First-principles data

## SiO2(101) (α-cristobalite, single SiOH: 4.9 nm⁻²), N atom (in a molecule with no bond to the surface; bonded to H, N and C; accepting an H bond from O, donating an H bond to O) of intact adsorbed MeNHNH2, areal coverage of 0.61 per square nanometer
r2SCAN ΔSCF on r2SCAN+rVV10 geometries results
remark: not checked against measurements
core-level N 1s binding-energy shift (relative to N bonded to H, N and C in gaseous MeNHNH2): 0.58 eV
initial-state part of the N 1s shift (relative to N bonded to H, N and C in gaseous MeNHNH2): 1.64 eV
final-state (screening) part of the N 1s shift (relative to N bonded to H, N and C in gaseous MeNHNH2): -1.06 eV